DFT results

LaRhGeO [P4/nmm] / DFT-PBEsol / volume 17.9 Å³/atom